1. gas-phase dissociative ionization e⁻ + ZnCpCl → ZnCp⁺ + Cl + 2 e⁻: r2SCAN-D4//ωB97X-D3(BJ) (remark: not checked against measurements) thermochemical reaction threshold ΔE(0 K) 12.07 eV
2. dipolar dissociation (DD) channel e⁻ + FeF2(CO) → F⁻ + [FeF(CO)]⁺ + e⁻ (gas phase): PBE0-D3(BJ)//ωB97X-D3(BJ) (remark: not checked against measurements) thermochemical reaction threshold ΔE(0 K) 9.50 eV